Relaxed structures from a DFT study of Al on Zr's site near the interface of amorphous ZrO2 on amorphous Al2O3

They can include metastable forms and reference structures, such as a clean host or a free molecule. Learned potentials proposed many of the starting structures, and made any amorphous part.

A periodic cell (Al53O158Zr39, charge -1), relaxed in r2SCAN:
250
Lattice="11 0 0 0 11 0 0 0 23.5601" pbc="T T T"
O 0.707 4.493 0.14
Al 3.284 7.116 0.086
Zr 0.022 6.546 0.158
Zr 4.618 2.23 0.428
Zr 1.107 9.452 0.388
O 9.604 3.077 0.522
O 3.727 5.382 0.543
O 7.092 7.236 0.516
O 2.305 0.135 0.569
Zr 8.122 1.766 0.826
O 10.097 8.27 1.042
Zr 8.038 8.908 1.058
Zr 4.487 9.959 1.052
O 1.661 7.531 1.278
O 4.379 7.736 1.425
O 8.623 10.915 1.386
O 7.428 4.958 1.602
O 0.858 1.932 1.663
O 6.318 9.807 1.761
Zr 5.345 5.754 1.893
O 4.329 1.038 1.992
O 4.993 3.633 2.016
O 10.24 5.845 2.107
Zr 0.017 3.795 2.172
O 0.75 9.801 2.389
O 6.946 1.562 2.568
O 3.32 9.83 2.705
Zr 2.093 0.578 2.768
Zr 10.646 8.024 3.057
O 8.504 8.906 3.103
O 1.606 4.266 3.152
Zr 2.982 7.887 3.275
Zr 8.29 5.312 3.419
O 3.93 6.087 3.387
O 6.631 6.674 3.379
Zr 7.446 10.752 3.506
Zr 5.206 2.334 3.599
O 9.509 3.59 3.58
O 1.252 7.044 3.939
O 9.124 0.749 4.14
O 3.317 1.558 4.128
O 6.956 3.875 4.212
O 9.405 6.924 4.381
O 6.035 9.514 4.436
O 1.008 0.73 4.471
O 4.434 3.854 4.725
Zr 2.697 4.934 4.67
Zr 7.474 7.918 4.858
Zr 8.399 2.476 5.038
O 10.882 8.935 4.96
O 6.552 1.375 5.121
O 3.447 8.362 5.168
Zr 10.414 10.82 5.504
O 7.577 5.931 5.65
O 8.405 9.741 5.558
O 1.872 3.343 5.767
Zr 2.37 1.35 6.005
Zr 5.866 4.737 5.978
Zr 10.955 7.123 6.073
O 1.656 5.888 6.196
Zr 4.807 9.429 6.156
O 4.202 0.401 6.275
O 10.048 1.914 6.296
O 10.278 5.136 6.316
O 4.197 5.889 6.447
O 6.54 8.279 6.648
O 7.746 3.45 6.717
O 1.298 10.835 6.773
O 4.959 3.276 7.228
Zr 0.802 4.088 7.339
O 1.137 8.077 7.444
Zr 5.789 1.411 7.489
Zr 8.566 5.237 7.522
O 9.905 10.394 7.498
O 9.388 7.314 7.605
Zr 7.84 9.689 7.559
O 7.794 0.811 7.702
Zr 2.911 6.903 7.689
O 6.491 5.364 7.928
O 5.854 10.335 7.93
O 3.798 8.731 7.962
O 1.643 2.251 8.103
Zr 9.573 1.588 8.306
O 10.05 3.731 8.447
Zr 0.732 9.879 8.484
O 1.546 5.498 8.591
O 4.072 1.012 8.819
Zr 5.226 4.314 9.047
O 6.189 2.44 9.304
O 4.161 6.114 9.445
Al 2.771 2.034 9.491
O 8.364 9.284 9.484
O 10.769 0.498 9.562
O 3.312 3.717 9.641
O 8.589 5.586 9.55
Zr 4.283 10.044 9.56
O 2.193 10.307 9.815
Zr 9.439 7.453 9.935
O 0.064 8.646 10.028
O 8.944 2.223 10.132
O 5.761 8.539 10.182
O 2.328 7.393 10.363
Zr 2.203 5.315 10.52
O 0.817 3.838 10.731
Zr 9.611 4.095 10.671
O 5.766 10.997 10.744
Zr 5.488 1.926 11.134
O 5.558 4.093 11.114
Zr 4.471 7.32 11.143
O 3.471 1.662 11.233
O 10.548 6.128 11.164
Zr 7.274 9.669 11.193
Zr 10.171 0.865 11.483
O 3.682 9.159 11.513
O 8.406 7.891 11.604
Zr 1.544 8.985 11.562
O 8.175 0.372 11.96
O 1.083 1.415 11.988
O 8.215 4.54 12.186
O 3.265 5.895 12.245
O 10.09 2.809 12.29
Al 6.492 4.858 12.332
O 6.151 6.592 12.254
O 10.887 10.054 12.315
Al 0.83 3.187 12.4
Al 2.655 1.252 12.818
O 6.433 2.171 12.92
Al 10.762 6.322 12.918
Al 7.541 7.39 13.131
O 1.151 7.466 13.052
O 6.934 9.135 13.17
O 0.624 4.806 13.281
O 2.094 10.464 13.388
Al 8.088 1.39 13.516
O 2.252 2.965 13.52
O 4.238 0.687 13.646
O 9.083 6.389 13.739
Al 2.729 6.617 13.817
O 9.777 0.761 13.884
Al 0.305 10.706 14.029
O 6.597 4.637 14.091
Al 8.391 4.589 14.146
O 3.572 8.206 14.134
Al 5.576 1.56 14.364
Al 3.587 10.052 14.361
O 8.618 2.856 14.487
O 6.981 0.508 14.708
O 4.367 5.877 14.691
Al 1.513 4.109 14.835
Al 6.849 9.732 14.835
O 6.76 7.349 14.919
O 0.845 1.228 15.066
Al 10.204 2.14 15.095
Al 4.907 7.547 15.185
Al 5.365 4.616 15.329
O 1.939 5.851 15.267
O 5.176 9.538 15.434
O 10.824 9.672 15.399
O 10.826 3.831 15.528
O 5.181 2.804 15.576
O 8.227 9.202 15.812
O 3.128 10.891 15.888
O 8.425 5.228 15.98
Al 8.206 7.317 16.066
Al 2.184 1.377 16.194
O 2.387 3.224 16.167
O 9.981 7.094 16.391
O 9.641 1.236 16.514
Al 9.332 10.435 16.527
Al 10.238 5.195 16.62
Al 0.056 8.47 16.674
O 4.308 7.376 16.852
Al 2.254 6.257 16.998
O 5.833 4.888 17.072
Al 4.357 10.319 17.138
Al 5.492 2.408 17.344
O 1.621 7.926 17.333
O 5.302 0.736 17.527
O 7.236 2.858 17.537
Al 7.627 4.671 17.505
O 0.709 5.509 17.556
O 7.353 7.158 17.662
Al 8.501 1.664 17.75
O 10.337 9.698 17.813
O 8.016 10.984 17.8
O 2.458 1.554 17.913
Al 2.508 3.395 17.962
Al 5.609 7.625 17.991
O 9.568 4.378 18.121
O 3.176 5.185 18.089
O 5.532 9.346 18.175
O 2.966 10.077 18.342
O 4.382 3.166 18.594
Al 4.886 4.982 18.645
Al 2.137 8.664 18.863
Al 6.865 10.252 18.874
O 1.14 3.539 19.144
Al 0.126 5.043 19.226
O 9.111 2.058 19.328
O 7.59 5.119 19.25
Al 2.668 0.503 19.413
O 5.303 6.589 19.358
Al 7.994 6.964 19.444
Al 10.675 10.371 19.416
O 0.84 0.626 19.724
O 9.723 6.859 19.66
O 7.64 8.851 19.68
Al 8.786 3.839 19.778
O 0.68 8.985 19.832
O 1.109 6.229 20.176
O 3.038 7.912 20.154
O 6.676 0.417 20.276
Al 0.973 2.292 20.387
O 2.727 1.984 20.461
O 5.318 4.433 20.455
Al 3.953 3.202 20.572
Al 0.002 7.552 20.596
O 9.436 10.783 20.574
Al 8.237 1.272 20.714
O 10.225 4.238 20.747
O 3.724 10.616 20.735
O 7.8 3.037 21.049
Al 2.681 6.3 21.001
Al 5.707 6.079 21.177
O 7.252 6.959 21.167
O 2.954 4.511 21.336
Al 5.244 0.275 21.438
Al 7.229 8.697 21.389
Al 3.943 8.866 21.383
O 5.038 2.214 21.592
O 5.64 9.355 21.695
Al 6.349 3.454 21.853
O 4.305 6.939 21.933
O 0.419 2.396 22.093
O 0.054 8.06 22.299
Al 9.5 10.623 22.329
O 8.434 1.007 22.485
Al 10.316 3.838 22.557
O 6.363 5.066 22.597
O 8.381 9.281 22.585
O 1.938 6.339 22.658
O 9.389 5.486 22.952
O 3.101 8.907 23.046
Al 2.468 4.529 23.106
O 0.043 10.947 23.07
O 5.072 0.335 23.219
O 2.739 2.757 23.429
Al 1.245 1.513 23.489
O 6.559 2.689 23.507
Al 7.725 5.689 23.536

A periodic cell (Al53O158Zr39, net moment 1 μB), relaxed in r2SCAN:
250
Lattice="11 0 0 0 11 0 0 0 23.5601" pbc="T T T"
O 0.684 4.493 0.137
Zr 0.001 6.542 0.148
Al 3.257 7.12 0.065
Zr 4.595 2.25 0.422
Zr 1.087 9.443 0.391
O 9.585 3.069 0.516
O 3.7 5.391 0.532
O 7.071 7.228 0.535
O 2.282 0.128 0.586
Zr 8.098 1.77 0.835
Zr 4.45 9.969 1.03
O 10.083 8.267 1.055
Zr 8.021 8.896 1.058
O 1.659 7.52 1.246
O 4.35 7.757 1.402
O 8.573 10.92 1.442
O 7.408 4.951 1.608
O 0.828 1.923 1.67
O 6.286 9.803 1.743
Zr 5.301 5.776 1.884
O 4.301 1.077 1.997
O 4.968 3.664 2.003
O 10.202 5.846 2.115
Zr 10.968 3.788 2.163
O 0.768 9.742 2.419
O 6.925 1.592 2.612
O 3.328 9.861 2.709
Zr 2.061 0.578 2.783
O 1.567 4.269 3.117
Zr 10.601 7.985 3.076
O 8.456 8.889 3.113
Zr 2.915 7.918 3.225
Zr 8.232 5.3 3.42
O 3.871 6.129 3.361
O 6.587 6.656 3.398
Zr 7.378 10.736 3.45
Zr 5.131 2.386 3.595
O 9.453 3.57 3.583
O 1.221 6.996 3.896
O 3.254 1.59 4.141
O 9.015 0.704 4.226
O 6.901 3.894 4.253
O 9.342 6.903 4.414
O 0.947 0.719 4.481
O 6 9.535 4.454
Zr 2.591 5.012 4.633
O 4.345 3.923 4.691
Zr 7.406 7.908 4.884
Zr 8.316 2.475 5.036
O 10.867 8.912 4.976
O 3.352 8.387 5.141
O 6.407 1.437 5.168
Zr 10.364 10.79 5.528
O 8.405 9.622 5.623
O 1.771 3.397 5.728
O 7.471 5.942 5.741
Zr 2.277 1.402 6.009
Zr 5.728 4.771 6.018
Zr 10.84 7.138 6.13
Zr 4.708 9.412 6.145
O 1.551 5.935 6.209
O 4.071 0.383 6.281
O 10.021 1.924 6.307
O 10.166 5.158 6.388
O 4.119 5.958 6.426
O 6.441 8.28 6.667
O 7.741 3.393 6.761
O 1.232 10.866 6.805
O 4.77 3.253 7.185
Zr 5.69 1.397 7.313
Zr 0.73 4.1 7.321
O 1.041 8.091 7.512
O 9.845 10.409 7.525
O 7.72 0.768 7.565
Zr 8.432 5.222 7.564
Zr 7.766 9.657 7.573
Zr 2.841 6.924 7.711
O 9.298 7.346 7.661
O 5.76 10.37 7.903
O 6.37 5.237 7.998
O 3.741 8.746 7.975
O 1.573 2.333 8.075
Zr 9.408 1.635 8.229
O 9.961 3.686 8.491
Zr 0.673 9.902 8.489
O 1.587 5.446 8.582
O 3.836 1.024 8.93
O 6.153 2.339 9.074
Zr 5.087 4.116 9.098
O 10.665 0.63 9.533
O 4.126 6.022 9.455
O 8.379 9.326 9.513
Zr 4.264 10.138 9.531
Al 2.497 2.032 9.595
O 8.591 5.592 9.589
O 2.138 10.25 9.835
Zr 9.45 7.478 9.928
O 3.238 3.635 9.954
O 5.814 8.506 10.121
O 0.033 8.706 10.1
O 8.613 2.267 10.181
O 2.339 7.425 10.275
Zr 2.138 5.388 10.547
O 5.923 0.022 10.576
O 0.727 3.912 10.6
Zr 9.648 4.126 10.636
Zr 6.601 1.874 10.98
O 5.959 3.971 10.968
O 10.6 6.14 11.125
Zr 4.525 7.27 11.055
Zr 7.207 9.557 11.175
O 1.796 1.634 11.278
Zr 10.118 0.756 11.447
Zr 1.63 9.002 11.522
O 3.753 9.144 11.462
O 8.456 7.88 11.626
O 4.375 1.778 11.666
O 8.131 0.427 11.939
O 10.366 2.572 12.177
Al 1.041 3.131 12.184
O 8.379 4.452 12.236
O 3.33 5.947 12.216
O 6.232 6.55 12.195
Al 6.63 4.821 12.301
O 0.02 10.193 12.311
Al 2.959 1.293 12.696
Al 10.83 6.293 12.885
O 6.644 2.225 13.017
O 1.194 7.462 13.004
O 0.766 4.759 13.129
Al 7.583 7.368 13.155
O 6.966 9.129 13.184
O 2.179 10.593 13.316
O 2.243 2.815 13.476
Al 8.166 1.373 13.648
O 4.371 0.624 13.722
O 9.167 6.36 13.724
Al 2.787 6.636 13.8
O 9.811 0.714 13.915
O 6.689 4.679 14.074
O 3.581 8.237 14.139
Al 0.389 10.735 14.082
Al 8.479 4.597 14.187
Al 5.668 1.597 14.348
Al 3.624 10.064 14.366
O 8.746 2.866 14.494
O 4.424 5.909 14.662
O 7.04 0.5 14.771
Al 1.558 4.081 14.763
O 6.812 7.347 14.921
Al 6.881 9.726 14.857
O 0.867 1.224 15.106
Al 10.282 2.147 15.132
O 1.978 5.833 15.216
Al 4.937 7.576 15.19
Al 5.439 4.655 15.304
O 10.895 9.652 15.385
O 5.236 2.846 15.54
O 10.88 3.875 15.469
O 5.215 9.512 15.453
O 8.274 9.204 15.818
O 3.131 10.861 15.886
O 8.468 5.233 15.988
O 2.429 3.218 16.121
Al 8.237 7.336 16.099
Al 2.238 1.375 16.185
O 10.01 7.101 16.399
O 9.668 1.247 16.533
Al 9.355 10.445 16.543
Al 10.279 5.208 16.613
Al 0.092 8.472 16.676
O 4.33 7.377 16.849
Al 2.291 6.255 16.964
O 5.878 4.908 17.058
Al 4.376 10.321 17.142
Al 5.514 2.424 17.313
O 1.653 7.921 17.322
O 5.311 0.753 17.467
O 7.26 2.861 17.516
Al 7.665 4.667 17.507
O 0.752 5.504 17.534
O 7.369 7.18 17.675
Al 8.513 1.666 17.762
O 10.371 9.705 17.807
O 8.039 10.983 17.811
O 2.489 1.565 17.9
Al 2.534 3.406 17.932
Al 5.621 7.638 18.001
O 9.604 4.382 18.114
O 3.21 5.182 18.053
O 5.548 9.361 18.191
O 2.978 10.084 18.338
O 4.413 3.172 18.574
Al 4.916 4.986 18.628
Al 2.152 8.665 18.856
Al 6.893 10.25 18.893
O 1.169 3.542 19.126
Al 0.158 5.042 19.208
O 7.616 5.118 19.247
O 9.107 2.073 19.339
Al 2.68 0.513 19.405
O 5.317 6.59 19.357
Al 10.694 10.379 19.418
Al 8.002 6.966 19.458
O 0.852 0.641 19.71
O 9.729 6.87 19.661
O 7.652 8.852 19.703
Al 8.811 3.851 19.79
O 0.698 8.992 19.832
O 1.125 6.244 20.146
O 3.057 7.916 20.142
O 6.685 0.429 20.278
Al 0.989 2.304 20.383
O 5.337 4.435 20.446
O 2.742 1.991 20.455
Al 3.967 3.21 20.557
Al 0.013 7.557 20.589
O 9.448 10.795 20.574
Al 8.243 1.285 20.73
O 10.259 4.248 20.741
O 3.734 10.626 20.727
Al 2.687 6.304 20.988
O 7.839 3.058 21.089
Al 5.699 6.08 21.181
O 7.248 6.953 21.179
O 2.964 4.515 21.327
Al 5.246 0.288 21.438
Al 7.221 8.692 21.404
Al 3.941 8.879 21.375
O 5.049 2.223 21.585
O 5.638 9.364 21.711
Al 6.357 3.46 21.855
O 4.297 6.945 21.934
O 0.409 2.387 22.087
O 0.038 8.062 22.299
Al 9.494 10.616 22.323
O 8.416 0.989 22.503
Al 10.303 3.832 22.548
O 6.34 5.067 22.608
O 1.915 6.333 22.634
O 8.377 9.277 22.596
O 9.367 5.479 22.951
O 3.074 8.918 23.027
Al 2.446 4.532 23.092
O 0.019 10.945 23.094
O 5.047 0.354 23.219
O 2.714 2.759 23.424
Al 1.225 1.511 23.495
O 6.548 2.692 23.516
Al 7.706 5.682 23.543

A periodic cell (Al53O158Zr39, charge +1), relaxed in r2SCAN:
250
Lattice="11 0 0 0 11 0 0 0 23.5601" pbc="T T T"
O 0.697 4.509 0.129
Zr 0.009 6.557 0.137
Al 3.252 7.135 0.05
Zr 4.61 2.289 0.406
Zr 1.096 9.454 0.392
O 9.612 3.081 0.503
O 3.7 5.415 0.527
O 7.065 7.242 0.545
O 2.3 0.136 0.585
Zr 8.114 1.797 0.806
Zr 4.446 9.985 0.986
O 10.092 8.28 1.077
Zr 8.033 8.905 1.079
O 1.669 7.53 1.222
O 4.353 7.784 1.383
O 8.559 10.941 1.449
O 7.431 4.97 1.576
O 0.854 1.929 1.67
O 6.274 9.812 1.743
Zr 5.315 5.827 1.868
O 4.298 1.146 1.996
O 4.991 3.723 1.982
Zr 10.998 3.794 2.144
O 10.223 5.857 2.12
O 0.824 9.726 2.436
O 6.944 1.661 2.584
O 3.379 9.905 2.693
Zr 2.096 0.592 2.786
O 1.593 4.267 3.12
Zr 10.63 7.964 3.087
O 8.44 8.926 3.146
Zr 2.941 7.974 3.223
Zr 8.244 5.315 3.371
O 3.896 6.188 3.37
O 6.617 6.659 3.408
Zr 7.326 10.789 3.39
Zr 5.138 2.463 3.57
O 9.474 3.559 3.553
O 1.28 6.975 3.867
O 3.308 1.567 4.187
O 8.959 0.635 4.328
O 6.943 3.94 4.271
O 9.336 6.903 4.423
O 0.961 0.727 4.478
Zr 2.569 5.094 4.619
O 6.06 9.629 4.551
O 4.345 3.985 4.68
Zr 7.386 7.943 4.92
Zr 8.363 2.498 5.008
O 10.947 8.896 4.97
O 6.413 1.466 5.094
O 3.392 8.496 5.129
Zr 10.411 10.752 5.536
O 1.789 3.452 5.726
O 8.553 9.413 5.769
O 7.398 6.01 5.87
Zr 2.281 1.465 6.001
Zr 5.671 4.828 6.061
O 1.492 5.97 6.241
Zr 10.766 7.148 6.17
O 10.091 1.985 6.28
Zr 4.68 9.47 6.263
O 10.094 5.146 6.361
O 4.05 0.5 6.496
O 4.071 6 6.47
O 6.394 8.352 6.733
O 7.68 3.327 6.76
O 1.267 10.902 6.822
Zr 5.841 1.485 7.16
O 4.702 3.232 7.178
Zr 0.694 4.153 7.274
O 7.808 0.77 7.475
O 1.019 8.114 7.54
Zr 8.372 5.188 7.597
Zr 7.76 9.685 7.611
O 9.9 10.453 7.556
O 9.326 7.265 7.733
Zr 2.796 6.946 7.811
O 5.76 10.512 7.963
O 1.567 2.403 8.105
O 6.32 5.119 8.075
O 3.744 8.79 8.067
Zr 9.494 1.625 8.175
O 9.949 3.702 8.481
Zr 0.732 9.92 8.503
O 1.542 5.429 8.632
O 6.062 2.263 9.044
Zr 4.939 4.018 9.117
O 4.137 6.015 9.417
O 10.742 0.676 9.543
O 8.416 9.269 9.498
O 8.563 5.574 9.624
O 3.571 1.283 9.724
Zr 4.312 10.165 9.732
Al 2.026 2.367 9.827
Zr 9.486 7.452 9.9
O 2.173 10.198 9.879
O 8.624 2.261 10.099
O 0.037 8.709 10.117
O 3.127 3.764 10.161
O 2.32 7.419 10.215
O 5.821 8.564 10.163
O 6.101 0.027 10.518
O 0.734 3.704 10.549
Zr 9.621 4.093 10.612
Zr 1.989 5.452 10.654
Zr 6.751 1.877 10.897
O 5.862 3.865 10.98
Zr 4.562 7.202 11.004
O 4.004 1.086 11.134
O 10.696 6.04 11.082
Zr 7.302 9.551 11.194
O 1.487 1.533 11.444
Zr 10.246 0.762 11.477
Zr 1.627 8.976 11.531
O 3.769 9.069 11.485
O 8.503 7.824 11.619
O 8.223 0.424 11.918
O 6.242 6.501 12.147
O 10.246 2.632 12.225
O 8.32 4.4 12.181
O 3.336 5.992 12.204
Al 0.946 3.117 12.282
Al 6.582 4.759 12.273
O 0.006 10.137 12.342
Al 2.853 1.168 12.647
O 6.606 2.169 12.934
Al 10.818 6.268 12.872
O 1.183 7.423 12.971
O 0.815 4.762 13.071
Al 7.587 7.315 13.13
O 7.01 9.092 13.17
O 2.163 10.523 13.325
O 2.288 2.801 13.433
O 4.336 0.642 13.611
Al 8.175 1.355 13.609
O 9.171 6.283 13.678
Al 2.81 6.636 13.805
O 9.836 0.711 13.912
O 6.666 4.64 14.045
Al 0.384 10.698 14.108
Al 8.451 4.556 14.174
O 3.572 8.232 14.156
Al 5.647 1.569 14.295
Al 3.651 10.061 14.351
O 8.716 2.834 14.5
O 4.431 5.898 14.644
O 7.03 0.482 14.715
Al 1.603 4.069 14.766
Al 6.901 9.713 14.835
O 6.826 7.313 14.894
O 0.886 1.215 15.087
Al 10.28 2.129 15.124
O 1.984 5.822 15.199
Al 4.947 7.568 15.181
Al 5.431 4.63 15.294
O 10.894 3.865 15.41
O 5.232 9.507 15.412
O 10.888 9.634 15.407
O 5.241 2.814 15.513
O 8.272 9.193 15.816
O 3.174 10.88 15.861
O 8.465 5.209 15.963
O 2.453 3.212 16.11
Al 8.23 7.328 16.097
Al 2.256 1.371 16.173
O 10.005 7.081 16.372
O 9.683 1.23 16.531
Al 10.279 5.191 16.585
Al 9.353 10.429 16.56
Al 0.083 8.448 16.692
O 4.342 7.368 16.835
O 5.88 4.888 17.04
Al 2.295 6.248 16.956
Al 4.38 10.327 17.142
Al 5.526 2.416 17.297
O 1.654 7.909 17.319
O 5.33 0.745 17.479
O 7.271 2.853 17.504
Al 7.671 4.655 17.494
O 0.754 5.488 17.503
O 7.368 7.175 17.665
Al 8.525 1.661 17.756
O 10.362 9.679 17.821
O 8.043 10.979 17.807
O 2.496 1.561 17.887
Al 2.551 3.398 17.929
O 3.217 5.179 18.042
Al 5.624 7.637 17.993
O 9.61 4.371 18.09
O 5.548 9.359 18.173
O 2.975 10.085 18.32
O 4.42 3.168 18.558
Al 4.925 4.981 18.616
Al 2.158 8.664 18.846
Al 6.885 10.256 18.885
O 1.179 3.539 19.111
Al 0.17 5.038 19.187
O 7.627 5.118 19.233
O 9.121 2.069 19.332
O 5.328 6.588 19.347
Al 2.686 0.512 19.396
Al 10.702 10.374 19.422
Al 8.001 6.968 19.454
O 9.729 6.884 19.646
O 0.858 0.641 19.702
O 7.631 8.852 19.701
Al 8.822 3.85 19.777
O 0.714 8.993 19.835
O 1.131 6.251 20.119
O 3.075 7.918 20.122
O 6.692 0.433 20.274
O 2.75 1.994 20.443
Al 0.996 2.305 20.373
O 5.346 4.437 20.43
Al 3.973 3.214 20.547
Al 0.015 7.558 20.58
O 9.453 10.786 20.573
Al 8.254 1.284 20.722
O 10.271 4.255 20.724
O 3.749 10.629 20.71
Al 2.692 6.311 20.967
O 7.853 3.062 21.079
Al 5.698 6.087 21.169
O 7.255 6.956 21.186
O 2.975 4.525 21.312
Al 5.254 0.301 21.431
Al 7.223 8.699 21.411
Al 3.95 8.882 21.36
O 5.058 2.233 21.575
O 5.64 9.376 21.731
Al 6.367 3.472 21.831
O 4.301 6.958 21.922
O 0.422 2.395 22.079
O 0.027 8.072 22.293
Al 9.503 10.612 22.321
O 8.429 0.991 22.493
Al 10.318 3.845 22.532
O 6.334 5.077 22.595
O 1.915 6.345 22.609
O 8.378 9.28 22.611
O 9.377 5.494 22.939
O 3.071 8.932 23.009
Al 2.456 4.55 23.078
O 0.023 10.954 23.103
O 5.059 0.387 23.216
O 2.724 2.776 23.413
Al 1.241 1.522 23.488
O 6.564 2.714 23.496
Al 7.707 5.71 23.506
